Calculated properties

formula & symmetry & case & theory & remark & relative energy vs. P4/mmm ordering [meV per atom] \\
\hline
Pb₄SSeTe₂ & Imm2, no. 44 & - & DFT (LDA) & doubtful: it includes the strain energy of another functional's geometry & -13.71 \\
Ir3CuAl4 & I4/mmm & I4/mmm order with 42% unlike pairs & WC & doubtful: it includes the strain energy of another functional's geometry & 6.767 \\
La₂SbSe & R3̄m, no. 166 & - & TM & doubtful: it includes the strain energy of another functional's geometry & -13.72 \\
PtCsFrH₂ & P4/nmm, no. 129 & - & DFT-PBEsol & - & -0.645 \\
Ag₄HfSc₃ & I4/mmm, no. 139 & 50% unlike-species pairs, I4/mmm ordering & r2SCAN+SOC & doubtful: it includes the strain energy of another functional's geometry & 4.478 \\
ordered In₀.₅Ga₀.₅Se & Imma, no. 74 & - & DFT-HSE06 & doubtful: it includes the strain energy of another functional's geometry & -11.02 \\
Zn₂IrSc₃ & I4/mmm, no. 139 & 67% unlike-species pairs, I4/mmm ordering & DFT (LDA) & doubtful: it includes the strain energy of another functional's geometry & -19.14 \\
AcKCl₄ & R3̄m, no. 166 & - & DFT-HSE06 & - & 19.30 \\